* N_O defect in amorphous InGaZnO$_{4}$, at an O site originally bonded to Ga at 1.83 Å, Ga at 1.85 Å, Zn at 1.96 Å: HSE06 (relaxed in HSE06) (remark: a learned potential made the glass; not checked against measurements, and a related check on crystals missed; the RPA puts such levels lower in energy; one site in one model) transition level below conduction band (+1/-1) 0.98 eV